First-principles data

[LDA] In6Al2N5P3 (space group P1), Ge substituting for Al (next to 1 N), 1 in 4: DOS within ~0.4 eV of EF = 0.096 states/eV per atom
[HSE06] Sr2PtNiO6 (space group R-3): DOS within ~0.4 eV of EF = 0.082 states/eV per atom
[r²SCAN] LaPtNiAl (space group R3m), neutral Ni-on-Al antisite, 32-atom cell: DOS within ~0.4 eV of EF = 0.546 states/eV per atom
[optB88-vdW] rhombohedral MgFeC2O6 (space group R-3): DOS within ~0.4 eV of EF = 0.320 states/eV per atom, spin polarization P close to the Fermi level = -100 %, largest on-site spin moment = 3.586 μ_B